{"formula": "MnTaO4", "sg": "P2/c", "case": "(010) surface, ending in 2 O over Mn", "xc": "r²SCAN+U", "mean in-plane tensile surface stress [N/m]": 0.3}
{"formula": "(Co₀.₇₅Cr₀.₂₅)₂B", "sg": "#140", "case": "random solid solution", "xc": "DFT (r2SCAN)", "cell volume per atom [Å3/atom]": 9}
{"formula": "orthorhombic Br₃Li₆N", "sg": "#73", "case": "interstitial Li, under the most favorable growth conditions for the defect", "xc": "r²SCAN with HSE06 band edges", "formation energy at the VBM for charge state +1 [eV]": -2.17, "formation energy at the VBM for charge state 0 [eV]": 1.23}
{"formula": "trigonal F₆GeK₂", "case": "Tb incorporated on the K sublattice, under the most favorable growth conditions for the defect", "xc": "r²SCAN with HSE06 band edges", "formation energy at the VBM for charge state +2 [eV]": -7.81, "formation energy at the VBM for charge state 0 [eV]": 3.57}
{"formula": "Tl2Se3", "sg": "C2/c", "case": "(001) surface, ending in half a plane of Se over Se and Tl", "xc": "r²SCAN+rVV10", "specific surface energy [J/m²]": 0.3}
{"formula": "triclinic C₄F₉KO₃S", "sg": "#2", "xc": "hybrid DFT (HSE06)", "calculated single-layer band gap [eV]": 7.60}
{"formula": "cubic lanthanum zirconium oxide (La₂Zr₂O₇)", "sg": "#227", "case": "La-on-Zr antisite defect", "xc": "hybrid DFT (HSE06)", "(2+/3+) charge transition level above the VBM [eV]": 0.30, "(2+/3+) charge transition level below the CBM [eV]": 5.31, "(2-/1-) charge transition level above the VBM [eV]": 4.91, "(2-/1-) charge transition level below the CBM [eV]": 0.69}
{"formula": "tetragonal palladium tin phosphide (Pd₅SnP)", "sg": "#123", "case": "(112) facet, outermost layer 2 Pd, subsurface PdSnP", "xc": "DFT (r2SCAN)", "specific surface energy [J/m²]": 1.2}